Relaxed structures from a DFT study of interstitial H at the (101) twin boundary in monoclinic HfO2

They can include metastable forms and reference structures, such as a clean host or a free molecule. Learned potentials proposed many of the starting structures, and made any amorphous part.

A periodic cell (80 Hf and 160 O atoms), relaxed in r2SCAN:
240
Lattice="5.1817 7.9432 0 -5.1817 7.9432 0 0 0 33.8204" pbc="T T T"
Hf -2.717 7.964 0.128
Hf 2.465 7.964 0.128
O -3.839 5.998 0.189
O 1.343 5.998 0.189
O -1.045 9.142 0.307
O 4.137 9.142 0.307
O -1.598 6.89 1.5
O 3.583 6.891 1.5
O 1.244 3.827 1.566
Hf -0.193 5.448 1.631
O 1.244 11.77 1.566
Hf -0.192 13.391 1.632
Hf 0.196 2.003 1.742
Hf 0.195 9.947 1.742
O -1.375 3.703 1.826
O -1.375 11.647 1.826
O -3.618 8.413 1.909
O 1.564 8.413 1.909
O -1 8.964 3.132
O 4.182 8.964 3.132
O 1.273 5.876 3.155
O 1.273 13.819 3.155
Hf -2.368 7.475 3.361
Hf 2.815 7.476 3.361
Hf 2.382 4.045 3.45
Hf 2.382 11.988 3.451
O 0.97 2.584 3.681
O -1.252 5.664 3.659
O 0.969 10.527 3.681
O -1.252 13.608 3.659
O -1.643 3.031 4.807
O -3.859 7.92 4.832
O 1.322 7.921 4.832
O -1.643 10.975 4.806
Hf -0.217 1.598 5.027
Hf -0.217 9.54 5.026
Hf 0.222 6.1 5.136
Hf 0.221 14.043 5.138
O -1.332 7.717 5.328
O 3.85 7.718 5.328
O 1.685 4.704 5.357
O 1.686 12.647 5.358
O 1.268 2.036 6.521
O -0.897 5.044 6.5
O 1.269 9.98 6.52
O -0.898 12.99 6.501
Hf -2.362 3.653 6.72
Hf -2.361 11.597 6.717
Hf -2.808 8.16 6.82
Hf 2.374 8.159 6.82
O 0.903 6.776 7.049
O -1.255 9.776 7.011
O 3.926 9.776 7.013
O -4.279 6.776 7.051
O 1.338 4.094 8.2
O -1.689 7.093 8.173
O 3.496 7.093 8.174
O 1.34 12.044 8.199
Hf -0.215 5.708 8.406
Hf -0.209 13.65 8.412
Hf 0.228 2.271 8.498
Hf 0.23 10.217 8.494
O -1.325 3.883 8.712
O -3.487 8.821 8.733
O 1.698 8.824 8.732
O -1.322 11.827 8.704
O -3.913 6.141 9.902
O 1.268 6.143 9.887
O -0.893 9.15 9.852
O 4.285 9.157 9.859
Hf -2.363 7.762 10.087
Hf 2.822 7.761 10.083
Hf -2.804 4.332 10.197
Hf 2.376 4.329 10.179
O 0.933 2.912 10.403
O -1.259 5.944 10.384
O 0.926 10.872 10.395
O -1.256 13.889 10.391
O -1.648 3.3 11.566
O -3.834 8.192 11.592
O 1.349 8.186 11.585
O -1.643 11.25 11.552
Hf -0.204 1.883 11.77
Hf -0.197 9.824 11.76
Hf 0.218 6.372 11.881
Hf 0.22 14.325 11.908
O 1.625 4.922 12.081
O -1.307 8.003 12.074
O 3.885 8.011 12.069
O 1.641 12.893 12.125
O -0.98 5.415 13.231
O 1.291 10.288 13.179
O 1.272 2.311 13.25
O -1.028 13.422 13.251
Hf -2.386 11.881 13.435
Hf -2.374 3.919 13.468
Hf -2.803 8.424 13.549
Hf 2.392 8.412 13.537
O -1.25 10.038 13.733
O -1.258 2.08 13.766
O 1.041 6.904 13.766
O -4.214 6.98 13.818
O -1.551 7.495 15.017
O 1.369 4.285 15.104
Hf -0.163 5.972 15.17
O 3.516 7.533 15.21
O 1.477 9.026 15.238
Hf 0.147 10.495 15.243
O 1.386 12.148 15.196
Hf -0.304 13.987 15.227
Hf 0.223 2.538 15.278
O -1.227 4.155 15.318
O -1.287 12.089 15.265
O -3.516 9.063 15.406
O -4.127 6.803 16.607
O 0.999 6.885 16.639
O -1.318 2.04 16.697
O -1.271 9.979 16.742
Hf -2.477 7.94 16.78
Hf 2.414 8.381 16.899
Hf -2.43 3.96 17.027
Hf -2.414 11.887 17.047
O -1.328 5.884 17.122
O 1.063 2.758 17.23
O -1.113 13.552 17.194
O 1.279 10.354 17.268
O 1.628 5.043 18.389
O 3.897 8.069 18.407
O 1.555 12.883 18.378
O -1.25 8.095 18.467
Hf 0.187 14.384 18.536
Hf 0.195 6.444 18.554
Hf -0.168 1.946 18.651
Hf -0.204 9.904 18.705
O -1.556 3.481 18.838
O -3.808 8.226 18.757
O 1.351 8.207 18.831
O -1.611 11.366 18.883
O 0.973 2.966 20.05
O -1.277 6.03 20.064
O 3.919 6.028 20.081
O 0.985 10.893 20.069
Hf -2.806 4.419 20.263
Hf 2.365 4.427 20.282
Hf 2.821 7.845 20.376
Hf -2.387 7.855 20.364
O -3.917 6.226 20.553
O 1.25 6.23 20.579
O -0.93 9.273 20.619
O 4.248 9.279 20.587
O -1.322 3.98 21.746
O -3.518 8.892 21.72
O 1.678 8.889 21.729
O -1.322 11.921 21.752
Hf 0.219 2.366 21.943
Hf 0.23 10.304 21.961
Hf -0.221 5.806 22.054
Hf -0.209 13.74 22.051
O 1.335 4.188 22.249
O 1.34 12.136 22.248
O -1.701 7.181 22.279
O 3.495 7.182 22.286
O -4.289 6.877 23.409
O 0.889 6.879 23.412
O -1.262 9.869 23.442
O 3.92 9.871 23.436
Hf -2.812 8.259 23.634
Hf 2.372 8.256 23.636
Hf -2.368 3.752 23.737
Hf -2.369 11.693 23.737
O 1.26 2.139 23.927
O 1.261 10.083 23.932
O -0.883 5.121 23.97
O -0.881 13.064 23.969
O 1.709 4.84 25.085
O -1.332 7.817 25.12
O 3.852 7.819 25.12
O 1.709 12.782 25.086
Hf 0.221 6.212 25.321
Hf 0.22 14.155 25.32
Hf -0.219 1.703 25.415
Hf -0.221 9.645 25.419
O -3.849 8.038 25.617
O 1.333 8.038 25.619
O -1.704 3.078 25.651
O -1.705 11.022 25.652
O 0.888 2.79 26.766
O -1.258 5.775 26.811
O 0.888 10.733 26.768
O -1.258 13.719 26.81
Hf 2.37 4.165 27
Hf 2.37 12.107 26.999
Hf -2.369 7.597 27.102
Hf 2.814 7.598 27.102
O 1.264 5.987 27.299
O -0.896 8.985 27.324
O 4.286 8.987 27.323
O 1.264 13.93 27.298
O -1.337 3.725 28.495
O -3.494 8.664 28.46
O 1.688 8.664 28.46
O -1.337 11.669 28.495
Hf 0.217 2.111 28.681
Hf 0.217 10.054 28.682
Hf -0.22 5.551 28.793
Hf -0.22 13.494 28.793
O 1.319 3.933 28.986
O -1.652 6.98 29.014
O 3.531 6.981 29.014
O 1.319 11.877 28.986
O -4.219 6.548 30.136
O 0.963 6.548 30.136
O -1.255 9.622 30.163
O 3.927 9.622 30.163
Hf -2.802 8.006 30.368
Hf 2.38 8.006 30.368
Hf -2.37 11.435 30.458
Hf 2.812 11.435 30.458
O -1 4.979 30.688
O -3.911 9.838 30.662
O 1.27 9.838 30.663
O -1 12.923 30.688
O 1.563 4.438 31.91
O 1.563 12.381 31.91
O -1.377 7.668 31.997
O 3.805 7.668 31.997
Hf 0.194 5.97 32.076
Hf 0.194 13.913 32.076
Hf -0.194 1.471 32.188
Hf -0.194 9.414 32.188
O -1.6 2.913 32.319
O -3.939 7.794 32.251
O 1.242 7.794 32.251
O -1.6 10.856 32.319
O -1.044 5.168 33.513
O -1.044 13.111 33.513
O -3.839 9.968 33.629
O 1.342 9.968 33.629
Hf 2.466 3.991 33.69
Hf 2.466 11.934 33.69
